DFT results

SCAN+rVV10 gives orthorhombic BaSr2FeO5 (#71) (ferromagnetic) a mean density of states in a window of roughly ±0.2 eV centred on EF of 0.264 states/eV per atom and a spin polarization near EF of -82.70 %.
DFT (PBEsol) gives cubic La2AgPb (#225) a mean density of states in a window of roughly ±0.2 eV centred on EF of 1.045 states/eV per atom, a mean Fermi speed of 2.375 10⁵ m/s, a Hill-averaged shear modulus GH of 14.21 GPa, a Young's modulus (Voigt–Reuss–Hill average) of 39.32 GPa, a C11 of 66.07 GPa and a C12 of 51.72 GPa.